## orthorhombic pentacopper silicide in Amm2
PET-MAD-S 1.6 (machine-learned potential) results
Hill-averaged shear modulus G_H: 54.54 GPa
E_VRH: 145.2 GPa
ν_VRH: 0.331
polycrystalline longitudinal sound velocity: 5.117 km s⁻¹
polycrystalline transverse sound velocity: 2.571 km s⁻¹
Debye characteristic temperature from elastic data: 379.2 K

## rhombohedral potassium niobate
r2SCAN results
Hill-averaged shear modulus G_H: 44.50 GPa
E_VRH: 119.4 GPa
C11: 235.6 GPa
C12: 88.19 GPa
C13: 62.13 GPa

## rhombohedral SnLiNaTeO6 in R3
SevenNet-l3i5 (machine-learned potential) results
Hill-averaged shear modulus G_H: 24.08 GPa
E_VRH: 61.16 GPa
C11: 187.8 GPa
C12: 86.40 GPa
C13: 12.61 GPa
C33: 20.34 GPa

## Ba4As2S in Fd-3m, on the lattice of Ba4P2S
PET-OMAD-S (machine-learned potential) results
Hill-averaged shear modulus G_H: 12.10 GPa
E_VRH: 32.41 GPa
C11: 51.07 GPa
C12: 24.74 GPa
C44: 11.45 GPa
ν_VRH: 0.339

## InGa2AlP4 in I-4
MACE-MPA-0 (machine-learned potential) results
Hill-averaged shear modulus G_H: 41.14 GPa
E_VRH: 105.8 GPa
C11: 123.2 GPa
C12: 63.22 GPa
C13: 62.34 GPa
C33: 119.9 GPa

## monoclinic Fe2Y4Mg3 in P2/m
MACE-MPA-0 (machine-learned potential) results
Hill-averaged shear modulus G_H: 23.24 GPa
E_VRH: 58.40 GPa
ν_VRH: 0.257
polycrystalline longitudinal sound velocity: 4.193 km s⁻¹
polycrystalline transverse sound velocity: 2.399 km s⁻¹
Debye characteristic temperature from elastic data: 272.6 K

## trigonal Pb3SSe2 in P-3m1
PBEsol results
Hill-averaged shear modulus G_H: 31.18 GPa
E_VRH: 78.88 GPa
C11: 95.74 GPa
C12: 28.53 GPa
C13: 43.71 GPa
C33: 79.91 GPa

## Mg4AuCu2Ga in R-3m
MACE-MPA-0 (machine-learned potential) results
Hill-averaged shear modulus G_H: 24.51 GPa
E_VRH: 64.89 GPa
C11: 109.9 GPa
C12: 42.62 GPa
C13: 29.98 GPa
C33: 126.4 GPa

## rhombohedral ZnCo4Zr2Y in R-3m
MACE-MPA-0 (machine-learned potential) results
remark: doubtful: it relaxed to a cell whose proportions differ from the given one's by over 8%
Hill-averaged shear modulus G_H: 42.80 GPa
E_VRH: 114.4 GPa
C11: 206.7 GPa
C12: 104.7 GPa
C13: 101.7 GPa
C33: 107.8 GPa

## monoclinic InAu3Mn in P2_1/m
SevenNet-0 (machine-learned potential) results
Hill-averaged shear modulus G_H: 9.54 GPa
E_VRH: 27.76 GPa
ν_VRH: 0.455
polycrystalline longitudinal sound velocity: 2.900 km s⁻¹
polycrystalline transverse sound velocity: 0.832 km s⁻¹
Debye characteristic temperature from elastic data: 107.1 K

## tetragonal Ga3Co2Ni in P4/mmm
SevenNet-0 (machine-learned potential) results
remark: doubtful: it relaxed to a cell whose proportions differ from the given one's by over 8%
Hill-averaged shear modulus G_H: 45.36 GPa
E_VRH: 125.0 GPa
C11: 196.7 GPa
C12: 160.1 GPa
C13: 154.3 GPa
C33: 197.5 GPa

## trigonal CdHg2SeTe2 in P3m1
PET-MAD-S 1.6 (machine-learned potential) results
Hill-averaged shear modulus G_H: 11.88 GPa
E_VRH: 32.48 GPa
C11: 60.92 GPa
C12: 32.30 GPa
C13: 28.42 GPa
C33: 67.63 GPa

## Na4NpO5 in I4/m
SevenNet-0 (machine-learned potential) results
Hill-averaged shear modulus G_H: 29.88 GPa
E_VRH: 73.87 GPa
C11: 59.29 GPa
C12: 30.47 GPa
C13: 34.25 GPa
C33: 129.4 GPa

## trigonal Sn7Ge4Pb in P3m1
PET-OMat-S (machine-learned potential) results
Hill-averaged shear modulus G_H: 22.02 GPa
E_VRH: 55.38 GPa
C11: 70.89 GPa
C12: 22.96 GPa
C13: 18.89 GPa
C33: 79.13 GPa

## In7N2P2Sb3 in R3m
PET-OMat-S (machine-learned potential) results
Hill-averaged shear modulus G_H: 15.91 GPa
E_VRH: 42.92 GPa
C11: 61.84 GPa
C12: 35.59 GPa
C13: 35.72 GPa
C33: 97.20 GPa

## rhombohedral Pb4N2HCl in R-3m
PET-OMAD-S (machine-learned potential) results
Hill-averaged shear modulus G_H: 20.04 GPa
E_VRH: 52.95 GPa
C11: 82.81 GPa
C12: 32.48 GPa
C13: 36.85 GPa
C33: 66.74 GPa